Relaxed structures from a DFT study of amorphous Co35Mo65; melt-quenched, begun with parallel moments

They can include metastable forms, forms that only their symmetry keeps from distorting, and reference structures, such as a clean host or a free molecule. Many lattices were held, and may come from another functional. Learned potentials proposed many of the starting structures, and made any amorphous part.

A cell of the glass (49 Co and 91 Mo atoms), relaxed in PBEsol with its volume free:
140
Lattice="12.4 0 0 0 12.4 0 0 0 12.4" pbc="T T T"
Mo 12.042 2.5 0.328
Co 8.603 0.84 0.387
Mo 12.375 8.115 0.535
Co 0.099 10.62 0.519
Mo 4.523 10.754 0.573
Co 1.39 4.165 0.658
Co 9.943 4.213 0.664
Co 6.108 0.945 0.762
Mo 8.316 5.944 0.919
Co 5.6 4.861 0.977
Co 6.322 7.158 0.978
Co 8.101 9.019 0.958
Mo 7.671 3.022 1.094
Mo 3.874 6.721 1.323
Mo 2.275 8.95 1.336
Mo 3.563 3.507 1.527
Co 2.105 11.569 1.546
Mo 1.718 1.73 1.81
Mo 9.491 11.563 1.99
Mo 10.146 2.034 2.088
Mo 1.443 6.049 2.133
Mo 10.461 9.136 2.145
Mo 10.698 6.45 2.159
Mo 6.715 11.302 2.207
Mo 12.051 12.366 2.225
Mo 5.643 9.022 2.345
Mo 4.21 0.496 2.363
Co 5.614 2.772 2.492
Mo 11.927 4.079 2.546
Co 7.853 0.983 2.568
Co 9.243 4.44 2.855
Mo 6.861 4.843 3.06
Mo 8.065 7.32 3.087
Co 0.198 7.813 3.125
Mo 0.682 10.149 3.182
Co 5.474 6.928 3.302
Mo 3.663 10.471 3.255
Co 1.863 3.851 3.377
Co 8.287 9.679 3.401
Mo 4.13 5.015 3.51
Mo 2.88 8.109 3.793
Co 5.965 0.922 3.904
Mo 0.243 1.83 4.001
Mo 2.013 12.361 4.044
Mo 7.865 2.654 4.215
Mo 3.627 2.173 4.252
Co 10.32 7.976 4.337
Co 5.873 10.811 4.397
Mo 10.274 0.637 4.547
Mo 10.501 10.538 4.527
Mo 11.597 5.88 4.619
Mo 10.302 3.215 4.712
Mo 1.82 6.089 4.739
Co 6.374 8.553 4.709
Mo 8.023 11.857 4.679
Co 5.594 3.441 5.016
Mo 9.072 5.682 5.059
Mo 6.71 6.011 5.382
Co 2.121 10.212 5.44
Co 0.178 11.72 5.366
Mo 0.239 8.561 5.451
Co 4.344 9.278 5.486
Mo 4.193 12.253 5.466
Mo 0.489 3.919 5.593
Co 3.194 4.083 5.635
Mo 4.242 6.699 5.658
Mo 8.413 8.578 5.773
Mo 6.467 1.063 6.161
Co 11.616 1.769 6.358
Mo 1.808 1.937 6.393
Co 9.019 1.728 6.528
Co 0.487 6.368 6.733
Co 10.644 6.996 6.706
Mo 10.644 9.425 6.844
Mo 7.406 3.674 6.857
Mo 2.305 7.955 6.893
Mo 6.313 10.632 6.872
Co 11.026 11.949 7.039
Co 2.391 12.162 7.029
Mo 10.349 4.056 7.111
Mo 8.703 11.574 7.077
Mo 6.064 7.997 7.21
Mo 4.395 2.252 7.32
Mo 5.036 4.856 7.274
Mo 3.611 10.148 7.461
Mo 0.625 10.569 7.632
Mo 2.249 4.89 7.67
Mo 8.525 6.288 7.679
Co 0.468 0.689 8.125
Co 0.234 3.271 8.072
Co 8.234 9.138 8.153
Co 4.757 12.211 8.168
Co 12.377 8.162 8.259
Mo 7.021 1.116 8.458
Mo 10.453 1.421 8.527
Mo 11.664 5.622 8.545
Mo 4.138 7.213 8.646
Co 2.294 2.496 8.856
Mo 8.59 3.298 9.067
Co 6.075 3.346 9.216
Mo 6.78 5.746 9.239
Co 2.088 9.281 9.207
Mo 10.166 10.476 9.157
Mo 9.959 7.781 9.351
Mo 1.838 6.813 9.539
Co 6.579 8.213 9.543
Mo 7.106 10.957 9.458
Mo 2.532 12.341 9.528
Mo 3.915 4.372 9.599
Mo 4.647 9.768 9.671
Co 4.38 1.745 9.816
Co 11.049 3.658 9.78
Mo 0.113 1.79 10.216
Mo 9.245 0.063 10.304
Mo 12.192 11.698 10.329
Mo 1.098 4.427 10.385
Mo 9.562 5.481 10.505
Mo 12.344 9.233 10.497
Co 12.038 6.851 10.552
Co 8.421 9.239 10.731
Mo 5.253 12.053 10.756
Mo 7.113 1.551 10.896
Mo 2.384 2.529 11.348
Mo 5.14 6.518 11.264
Co 7.669 7.086 11.283
Mo 3.292 8.253 11.341
Mo 9.745 2.511 11.43
Mo 7.333 4.395 11.36
Mo 2.227 10.613 11.491
Mo 5.209 2.963 11.836
Mo 6.08 9.079 11.788
Co 3.4 4.933 11.903
Mo 10.203 10.282 12.032
Co 1.653 6.517 12.077
Mo 10.022 7.687 12.077
Mo 7.48 11.255 12.12
Co 0.981 0.368 12.178
Co 10.899 0.285 12.337
Mo 3.506 0.679 12.296
Mo 11.782 5.345 12.309

A cell of the glass (49 Co and 91 Mo atoms), relaxed in PBEsol with its volume free:
140
Lattice="12.3803 0 0 0 12.3803 0 0 0 12.3803" pbc="T T T"
Co 9.755 4.083 0.136
Mo 10.383 6.827 0.1
Mo 5.151 7.734 0.108
Co 11.632 9.06 0.319
Mo 0.739 7.048 0.355
Co 2.799 9.18 0.421
Mo 3.536 3.099 0.464
Co 12.044 4.682 0.545
Mo 9.055 1.439 0.555
Mo 6.379 2.253 0.626
Co 1.937 4.761 0.625
Co 1.685 0.958 0.663
Mo 7.894 6.355 0.698
Mo 5.38 10.324 0.666
Mo 0.727 11.012 0.655
Mo 4.223 0.664 0.794
Mo 5.741 4.79 0.935
Co 6.862 12.376 0.892
Mo 8.832 9.346 1.009
Mo 3.125 6.709 1.232
Mo 8.177 3.604 1.863
Mo 11.585 0.342 2.008
Co 10.787 2.925 2.025
Mo 0.91 2.973 1.954
Co 9.137 11.745 1.986
Mo 3.016 11.049 2.094
Mo 10.403 5.326 2.234
Co 4.083 8.657 2.341
Co 11.675 7.533 2.429
Mo 1.358 8.811 2.377
Mo 6.778 8.481 2.498
Mo 11.087 10.023 2.513
Co 5.106 2.539 2.585
Co 9.42 7.687 2.574
Mo 3.471 4.465 2.826
Mo 0.871 5.59 2.845
Mo 5.32 6.388 2.824
Co 5.105 0.078 2.874
Co 7.306 1.234 2.904
Mo 7.024 11.055 2.909
Mo 2.929 1.659 3.029
Mo 7.88 5.736 3.267
Mo 9.607 1.453 3.443
Co 0.866 11.291 3.438
Co 2.884 7.076 3.634
Co 4.946 10.261 3.615
Co 8.912 9.882 3.735
Mo 0.35 1.364 4.016
Mo 6.647 3.589 4.072
Co 9.341 3.767 4.206
Mo 11.759 3.817 4.291
Co 2.774 9.399 4.283
Co 10.792 8.702 4.532
Mo 3.047 11.912 4.55
Co 1.76 3.794 4.592
Mo 10.583 6.143 4.693
Mo 0.689 7.481 4.654
Mo 10.746 11.486 4.692
Mo 5.673 1.313 4.794
Mo 8.355 7.629 4.762
Co 4.149 3.252 4.86
Mo 4.945 8.051 4.877
Co 5.807 5.619 5.127
Co 6.887 9.558 5.075
Mo 8.107 11.993 5.079
Co 2.383 1.783 5.422
Mo 3.261 5.59 5.375
Mo 0.644 9.886 5.46
Mo 10.632 1.477 5.77
Mo 5.419 11.278 5.751
Mo 8.167 2.311 5.998
Mo 8.08 4.968 6.035
Mo 0.843 12.296 6.219
Mo 0.7 5.655 6.361
Mo 2.785 7.932 6.416
Mo 9.066 9.476 6.377
Co 6.85 7.336 6.525
Mo 10.614 4.082 6.64
Co 11.411 7.806 6.604
Mo 0.503 2.713 6.66
Mo 5.736 3.439 6.802
Mo 3.034 10.479 6.77
Mo 3.838 0.843 6.87
Co 6.573 0.758 7.099
Mo 3.061 3.655 7.155
Co 4.843 6.187 7.19
Mo 9.328 6.803 7.273
Mo 11.276 10.225 7.313
Mo 9.109 12.222 7.328
Mo 5.307 8.987 7.362
Co 7.174 10.682 7.399
Co 9.637 2.117 8.133
Mo 11.606 0.204 8.187
Mo 0.83 8.177 8.225
Co 5.153 11.557 8.229
Co 11.414 6.153 8.344
Co 1.178 10.809 8.365
Mo 1.884 1.448 8.544
Co 7.672 8.371 8.532
Mo 7.144 5.777 8.552
Mo 2.774 6.121 8.591
Mo 0.728 4.457 8.692
Co 10.378 8.361 8.758
Co 3.088 9.043 8.77
Mo 4.952 1.619 8.949
Mo 7.425 2.633 8.881
Mo 9.471 4.501 8.852
Mo 5.155 4.539 9.128
Co 7.307 12.301 9.206
Mo 9.002 10.343 9.262
Mo 11.711 2.429 9.356
Mo 5.117 7.522 9.501
Mo 3.201 11.547 9.475
Mo 6.222 10.068 9.786
Mo 3.011 3.537 9.904
Mo 11.548 10.347 10.08
Mo 9.826 0.43 10.161
Mo 8.976 6.666 10.275
Mo 11.99 7.479 10.392
Co 9.524 2.742 10.561
Mo 0.718 0.123 10.7
Mo 11.229 4.769 10.699
Mo 1.428 9.64 10.716
Mo 2.663 7.537 10.847
Co 3.11 1.248 10.928
Co 1.332 5.432 10.864
Co 4.155 9.667 10.869
Co 7.46 1.435 10.996
Co 5.259 2.833 11.016
Co 6.416 6.06 11.021
Mo 5.415 12.274 11.023
Co 9.823 8.968 11.133
Mo 7.639 4.106 11.189
Mo 1.137 2.896 11.32
Mo 4.001 5.458 11.344
Mo 7.343 8.431 11.37
Mo 8.027 11.256 11.618
Co 2.911 11.431 11.901
Mo 11.431 1.959 12.16
Mo 10.629 11.411 12.277

A cell of the glass (49 Co and 91 Mo atoms), relaxed in PBEsol with its volume free:
140
Lattice="12.3908 0 0 0 12.3908 0 0 0 12.3908" pbc="T T T"
Mo 10.041 5.433 0.004
Mo 1.497 1.59 0.116
Mo 5.696 6.828 0.053
Co 3.377 11.904 0.204
Co 5.206 4.497 0.446
Mo 10.608 8.341 0.438
Mo 2.95 3.558 0.63
Mo 5.77 0.545 0.677
Mo 10.082 11.694 0.689
Co 0.533 9.103 0.772
Mo 3.186 6.392 1.008
Mo 12.121 3.696 1.122
Mo 12.365 6.531 1.127
Mo 7.665 4.825 1.37
Mo 6.679 8.951 1.559
Mo 2.433 10.31 1.604
Co 7.673 11.454 1.724
Co 3.713 1.212 1.807
Mo 8.49 7.253 1.796
Co 1.398 0.114 2.034
Mo 11.359 1.242 1.953
Mo 8.237 1.37 1.996
Co 4.141 8.334 1.951
Mo 11.913 10.769 2.141
Mo 5.521 2.956 2.283
Co 1.47 5.062 2.347
Mo 5.065 10.934 2.267
Mo 9.631 3.45 2.361
Mo 5.705 6.217 2.625
Mo 9.267 9.611 2.565
Mo 1.609 7.997 2.657
Co 3.75 4.586 2.754
Mo 10.383 5.722 2.775
Mo 1.798 2.487 2.856
Mo 11.12 8.05 3.242
Co 9.687 11.935 3.226
Co 5.786 0.666 3.299
Mo 12.035 3.438 3.806
Co 3.353 9.663 3.801
Co 1.249 10.777 3.8
Mo 3.151 12.379 3.833
Mo 7.429 2.806 3.949
Mo 7.855 5.46 3.974
Mo 5.511 8.761 3.96
Mo 12.275 0.515 4.104
Co 3.937 2.347 4.129
Mo 3.386 6.857 4.06
Mo 7.398 10.58 4.057
Co 9.927 1.72 4.242
Co 7.854 7.946 4.184
Mo 0.32 6.231 4.258
Co 7.841 0.444 4.591
Mo 11.283 10.305 4.649
Mo 5.308 4.475 4.748
Mo 2.294 4.507 4.82
Mo 9.74 3.976 5.182
Co 9.908 6.52 5.185
Mo 1.386 8.817 5.188
Co 5.856 6.81 5.266
Mo 5.371 11.416 5.392
Mo 1.654 2.066 5.487
Co 5.922 1.807 5.679
Co 11.555 8.006 5.652
Co 2.852 10.902 5.683
Mo 9.22 9.121 5.79
Mo 10.038 12.078 5.806
Co 11.567 1.879 6.122
Co 3.75 0.81 6.2
Co 7.46 4.017 6.152
Co 6.657 8.991 6.206
Mo 12.106 4.327 6.262
Mo 4.07 8.907 6.258
Mo 0.8 11.881 6.251
Mo 3.643 6.087 6.424
Mo 8.267 1.705 6.528
Mo 4.049 3.187 6.61
Mo 7.892 6.719 6.649
Mo 7.732 11.13 6.833
Mo 0.929 6.808 6.905
Co 5.863 5.347 7.203
Co 9.864 5.35 7.245
Mo 11.83 9.912 7.268
Co 1.86 9.479 7.439
Mo 1.877 4.12 7.684
Mo 6.075 0.433 7.84
Mo 10.003 2.964 7.808
Mo 10.597 7.742 7.863
Mo 3.449 11.538 7.889
Mo 1.682 1.316 7.995
Mo 5.337 7.667 8.034
Mo 11.362 0.354 8.127
Co 5.677 10.256 8.071
Co 9.723 10.528 8.123
Mo 6.058 3.138 8.184
Co 2.837 7.463 8.246
Co 7.971 4.561 8.413
Co 8.958 0.402 8.509
Co 12.263 2.803 8.578
Mo 11.882 5.355 8.606
Mo 7.814 8.67 8.567
Mo 3.898 5.031 8.813
Mo 4.029 1.78 9.04
Mo 0.832 11.056 9.178
Mo 0.675 8.244 9.332
Mo 3.498 9.572 9.34
Mo 9.051 6.396 9.431
Mo 8.028 2.341 9.619
Mo 6.122 6.11 9.703
Mo 7.595 11.181 9.724
Co 1.619 5.836 9.806
Co 10.365 1.791 9.982
Co 9.911 4.252 9.993
Mo 10.003 9.058 10.027
Co 0.329 1.064 10.145
Mo 2.133 3.198 10.266
Mo 4.967 11.615 10.321
Mo 2.53 0.066 10.423
Co 6.094 1.242 10.352
Mo 10.6 11.696 10.439
Co 5.173 3.592 10.527
Mo 6.088 8.931 10.502
Mo 3.518 7.442 10.592
Mo 11.469 6.69 10.753
Mo 12.062 3.542 10.95
Mo 7.602 4.68 11.076
Co 12.046 9.526 11.082
Co 3.644 5.191 11.232
Co 2.079 9.876 11.345
Mo 8.087 7.361 11.547
Mo 8.406 0.422 11.575
Co 4.034 1.75 11.677
Co 1.342 7.535 11.674
Co 11.375 1.32 12.023
Co 1.347 5.14 12.048
Mo 8.571 9.871 12.099
Mo 6.739 2.63 12.231
Mo 9.492 2.878 12.16
Mo 4.321 9.422 12.236
Co 6.38 10.834 12.213
Mo 0.471 11.615 12.157
